Al2CuRh (space group P4/mmm, No. 123), -1% biaxial strain parallel to (001)
functional: DFT (PBE)
calculated bandgap: 0.0 eV

HgNd2SiO6 (space group P4/mmm, No. 123)
functional: DFT (PBEsol)
calculated bandgap: 0.0 eV

SnWO5 (space group I4mm), at 6 GPa
functional: HSE06@PBE
calculated bandgap: 3.9 eV

Nb2Se5 (space group I4/mmm, No. 139), at p = 4 GPa
functional: optB86b-vdW
calculated bandgap: 0.0 eV

2H-SiC (space group P63mc, No. 186)
functional: GW (G0W0@PBE)
calculated bandgap: 3.1 eV
experiment: band gap = 3.2 eV (2H)

Li2S (space group Fm-3m, No. 225), cell parameters taken from Li2Se
functional: HSE06@PBE
calculated bandgap: 4.4 eV

NbTaO5 (space group C2/m, No. 12), at p = 4 GPa
functional: HSE06@PBE
calculated bandgap: 3.7 eV

SnGeSe2 (space group R-3m, No. 166), -3% biaxial strain parallel to (11-20)
functional: WC
calculated bandgap: 0.0 eV